Computed values

[r2SCAN+rVV10] RbH2SBr (space group Pmma): ΔHf = -0.9 eV/atom
[r2SCAN with HSE06 band edges] Cd2B2O5 (space group P-1), point defect Li_Cd, Wyckoff position 2i (0.23, 0.35, 0.09), at the chemical potential limit that most favours the defect (remark: further charges may be stable): defect formation energy with EF halfway between the VBM and CBM = 1.01 eV